Computed values

We ran rev-vdW-DF2 on an isolated sheet of Cr1 Ta1 Te4 (Pmn2_1) (N = 2 layers) and found that its work function φ is 4.90 eV.